Computed values

At the DFT (r2SCAN) level, Au4Sn4Ti3 in I-42m shows an average volume per atom of 22.6 Å^3/atom.
At the DFT (r2SCAN) level, Na3SrNb4O12 in Im-3 shows a mass per unit volume of 4.94 g/cm^3, an energy relative to competing phases of -12 meV atom⁻¹, a cohesion energy of 6.10 eV/atom and a DOS at the Fermi level of 0.16 per eV per atom.
According to r²SCAN+rVV10, the (201) surface of Na5SbSe8W in P-4 has an E_surf of 0.36 J/m^2.
At the DFT (r2SCAN) level, Nb5Te4 in I4/m shows a bulk modulus of 82 GPa.
According to DFT (r2SCAN), Hf11N10Sn2 in P-6m2 has a formation enthalpy of -1.66 eV/atom.
At the DFT (r2SCAN) level, C2PPbS2Ta4 in P-6m2 shows a formation enthalpy of -0.88 eV/atom.
At the DFT (r2SCAN) level, the (013) surface of Nb6O in Fddd shows an E_surf of 2.22 J/m^2.
At the DFT (r2SCAN) level, Mg12Pt9Zn4 in F-43m shows a formation enthalpy of -0.71 eV/atom.
At the DFT (r2SCAN) level, the (010) surface of MnSc2Se2S2 in Cm (remark: on (010), next to Mn) shows a r2SCAN E_act for H2_ads dissociation of 1.44 eV, an activation barrier E_a for dissociative adsorption of H2(g) calculated with the r2SCAN functional of 1.25 eV and a r2SCAN TS energy for H2 dissociation relative to the gas-phase molecule and clean surface of 1.25 eV.
At the r²SCAN+U+rVV10 level, CuF12V2 in P-1 shows a calculated E_gap of 1.23 eV.
According to PBEsol against the same mixture relaxed again, Hf(CN2)2 (hafnium carbodiimide) in P4_2/mnm (compare: mixture) has an energy above the competing phase assemblage at the GGA-PBEsol level of 75 meV atom⁻¹.
According to DFT (r2SCAN), SrCa2B12O21 in Pm has a formation enthalpy of -2.80 eV/atom.
According to r²SCAN+rVV10, Si2O3 in R-3 has an exfoliation energy per unit area of 12.9 meV/Å².
According to DFT-PBEsol, CeNi2Cu3 in P6/mmm has a formation enthalpy of -0.21 eV/atom.
According to DFT (r2SCAN), Ge2SiTi3 in Pnma has a mass per unit volume of 5.65 g/cm^3, an energy relative to competing phases of 30 meV atom⁻¹, a cohesion energy of 5.09 eV/atom and a DOS at the Fermi level of 0.22 per eV per atom.
According to a learned potential, on slabs that it relaxed and DFT didn't, CuGa3Te5 in P2_13 has a Wulff-averaged surface energy from slabs optimized by a machine learning interatomic potential without DFT relaxation of 0.40 J/m^2, a surface area share of the dominant form in the equilibrium morphology (slabs relaxed by ML potential, not DFT) of 77 %, an equilibrium crystal shape (ECS) flatness (slabs relaxed by ML potential, not DFT) of 1, an elongation of the Wulff polyhedron based on surface slabs relaxed by a machine-learned force field instead of DFT of 1 and a Wulff shape sphericity (MLIP-relaxed slabs, no DFT relaxation) of 0.91.
According to DFT (r2SCAN), L12 yttrium trialuminide has a magnetization M of 0.00 Bohr magnetons per atom.
At the rev-vdW-DF2 level, BaSnF6 (barium hexafluorostannate) in R-3 shows a magnetization M of 0.00 Bohr magnetons per atom.
According to hybrid DFT (HSE06), As3Ba2Pa in C2/m has a calculated E_gap of 1.17 eV.
According to DFT (r2SCAN), GaHf2Rh5 in Pbam has a formation enthalpy of -0.95 eV/atom.
At the DFT (r2SCAN) level, BaHf8C4O8 in P-3m1 shows a formation enthalpy of -2.52 eV/atom.
According to r²SCAN+D4, Bi2Hf3N2 in R-3m has a rigidity modulus of 38 GPa and an elastic modulus of 96 GPa.
At the r²SCAN+rVV10 level, the (100) surface of ordered Ge0.125Si0.875 in I-42m shows an E_surf of 1.59 J/m^2.
At the DFT (r2SCAN) level, Ga4Ge3Ni3 in Im-3m shows a formation enthalpy of -0.10 eV/atom.